DFT results

Formula  Case  Functional  Remark  log10 θ_mol,eq (fractional, non-reactive) at 250 °C
bare Ru(0001) surface  bis(ethylcyclopentadienyl)ruthenium adsorbed on a full inhibitor layer of butylamine (bound by BuNH2 → C4H10N* + ½ H2; 2.5 per nm²), 1.57 nm² surface unit cell, gas-phase pressure of 10 Pa  transition-state theory on r2SCAN+rVV10  not checked against measurements; with estimated vibrations  -6.5
methylated amorphous SiO2 (a model of SiOCH), with 2.8 Si-CH3 and 1.4 OH per nm², carrying the product of Ru(chd)(CO)3 → Ru(chd)(CO)2* + CO  H2 adsorbed, 1.45 nm² cell, gas at 10 Pa  transition-state theory on HSE06-D3(BJ)//r2SCAN+rVV10  not checked against measurements; one patch of a glass that a learned potential made; the slab may have a lower form  -6.9